r²SCAN predicts that Ag3RhF6 (space group C2/m) has an electron density-of-states effective mass of 0.60 m_e, an electron effective density of states (Nc) at 300 K of 1.2e+19 cm^-3, a ΔE to next CB of 1.53 eV, a hole effective mass m_h* of 4.8 m_e, a m_dh* of 7.0 m_e and a valence band effective density of states N_v at 300 K of 4.7e+20 cm^-3.